Calculated properties

* VSn<sub>2</sub>Se<sub>6</sub> (R-3), 2D sheet, 2-layer stack: LDA (remark: not the ground state; doubtful) density of states within about 0.2 eV of the Fermi level 0.298 states/eV per atom
* K<sub>2</sub>PdNiH<sub>6</sub> (P-3m1): PBEsol calculated band gap 0.00 eV